the reaction Pt(CH3)3Cp(g) + 5 chd(g) → Pt(s) + 5 C6H6(g) + CpH(g) + 3 H2(g) + 3 CH4(g) (chd: 1,3-cyclohexadiene) was studied in ωB97M-V with measured sublimation enthalpies (remark: this method missed its lab check), where its ΔH(298 K) of reaction equals -4.96 eV.
Within r2SCAN+rVV10//rev-vdW-DF2, the reaction Si2H6* → 2 SiH3* on Ru/Si-terminated CsCl-type RuSi(110) precovered with 2.1 tmm per nm² (0.97 nm² cell, tmm: trimethylenemethane) (remark: the same calculation in rev-vdW-DF2 missed its lab check on clean surfaces' barriers) is found to have a reverse activation barrier from the separately adsorbed products of 1.45 eV, an apparent activation energy relative to the gas-phase reactant of -1.94 eV and a change in transition-state energy from the clean surface, with both energies relative to the gas of 0.12 eV.